Simulation summary

Within r2SCAN+D3(BJ), SOI₂ [P2₁/m, #11] is found to have a Hill-averaged shear modulus GH of 7.12 GPa, an E_Hill of 17.13 GPa and a Hill-averaged Poisson ratio of 0.203.